1. Ir1 Li1 O6 Pb2 in R3: DFT-r2SCAN formation energy -1.2 eV/atom